Simulation summary

Q: What does HSE06 give for F on O's site next to a vacancy of Sn in rutile SnO2 in P42/mnm (charge -2, spin 1/2, about C1 symmetry, nucleus: Sn with 6 O at 1.97 to 2.10 Å, 5.05 Å from the atom with the most spin) (remark: the isotropic part lacks core polarization)?
A: The isotropic component of the tin-119 hyperfine tensor is 12.3 MHz and the anisotropic ¹¹⁹Sn hyperfine coupling constant b (A∥ = a + 2b) is -0.86 MHz.